DFT results

Crystal, Space group, Method, Theoretical energy by which filled surface states extend into the bandgap [eV]
BaIr2S4, P21/m, a search for surface states (r²SCAN), 0.00
Ba₂(SO₄)₂·H₂O, "P2₁, No. 4", a search for surface states (r²SCAN), 0.08